Task: estimate the RPBE result for the (001) face of Sn7Al5Ti18N9 in Cm, monoclinic.
Answer: energy of oxygen adsorption with the revised Perdew–Burke–Ernzerhof (RPBE) functional 0.01 eV

Task: estimate the RPBE result for the (001) face of Ag4Ti5 in P4/nmm, tetragonal.
Answer: energy of oxygen adsorption with the revised Perdew–Burke–Ernzerhof (RPBE) functional 1.26 eV

Task: estimate the RPBE result for the (110) face of Heusler MnRh2Ge in Fm-3m, cubic.
Answer: energy of oxygen adsorption with the revised Perdew–Burke–Ernzerhof (RPBE) functional 0.59 eV, RPBE-calculated adsorption energy E_ads for CO -1.49 eV and E_ads(O) − E_ads(CO) (RPBE) 2.08 eV

Task: estimate the RPBE result for the (111) face of Co7Fe in Fm-3m, cubic (slab: large).
Answer: energy of oxygen adsorption with the revised Perdew–Burke–Ernzerhof (RPBE) functional -0.13 eV